{"formula": "In2AlSb3", "sg": "P3m1", "xc": "r2SCAN+SOC", "calculated minimum direct band gap [eV]": 0.310}
{"formula": "Ta2HfW5", "sg": "P-4m2", "xc": "rev-vdW-DF2", "ΔHf [eV/atom]": -0.01}
{"formula": "TlGaMgSe2Te2", "sg": "C2", "xc": "PET-MAD-S 1.6 (machine-learned potential)", "V/N [Å³/atom]": 30.7}
{"formula": "CoIrRuNb", "sg": "Pmmm", "xc": "HSE06", "V/N [Å³/atom]": 13.5}
{"formula": "InSbGeTe4", "sg": "R3m", "xc": "r2SCAN+rVV10", "remark": "without LO-TO splitting", "top zone-centre optical mode [1/cm]": 173}
{"formula": "WMoO4", "sg": "Cmmm", "case": "-1.5% uniaxial strain along [001]", "xc": "r²SCAN", "V/N [Å³/atom]": 10.9}
{"formula": "Mg4Te3Se", "sg": "P-43m", "xc": "r²SCAN", "G_Hill [GPa]": 14.71, "E_Hill [GPa]": 39.37, "maximum zone-centre vibrational frequency of the computational cell [1/cm]": 293.5, "ΔE_mix vs. F-43m MgTe and F-43m MgSe [meV atom⁻¹]": 14.54, "VRH Poisson's ratio": 0.338, "polycrystalline P-wave velocity [km s⁻¹]": 4.054}
{"formula": "In2PSb", "sg": "C2/m", "xc": "LDA", "wavenumber of the lowest-lying optical phonon at the Brillouin zone centre (negative if imaginary) [1/cm]": 81.09}
{"formula": "InAlCdSeTe3", "sg": "P1", "xc": "PET-OMat-S+D3(BJ) (machine-learned potential)", "ΔHf [eV/atom]": -0.43}
{"formula": "Al4InSb4As", "sg": "R3m", "xc": "PBEsol", "G_Hill [GPa]": 27.02, "E_Hill [GPa]": 69.35, "elastic constant C11 [GPa]": 92.62, "elastic constant C12 [GPa]": 36.45, "elastic constant C13 [GPa]": 29.60, "elastic constant C33 [GPa]": 103.5}
{"formula": "InZn2AgO4", "sg": "I-42m", "xc": "SevenNet-0+D3(BJ) (machine-learned potential)", "V/N [Å³/atom]": 14.1}
{"formula": "CaMg2NP", "sg": "P4/mmm", "xc": "PET-OMat-S+D3(BJ) (machine-learned potential)", "G_Hill [GPa]": 67.90, "E_Hill [GPa]": 161.8, "elastic constant C11 [GPa]": 181.9, "elastic constant C12 [GPa]": 64.87, "elastic constant C13 [GPa]": 29.02, "elastic constant C33 [GPa]": 179.9}
{"formula": "Pt3TiSc2", "sg": "Immm", "xc": "HSE06", "calculated bandgap [eV]": 0.00}
{"formula": "TlHF2", "sg": "R-3m", "case": "uniaxially strained by +1% along [0001], zero transverse strain", "xc": "r²SCAN", "remark": "without LO-TO splitting", "top zone-centre optical mode [1/cm]": 1203}
{"formula": "Al2CuCo3", "sg": "P4mm", "case": "under biaxial strain of -1.5% in the (001) plane", "xc": "LDA", "magnetization M [μB per atom]": 0.37}
{"formula": "B2NP", "sg": "R3m", "xc": "PBEsol", "V/N [Å³/atom]": 8.7}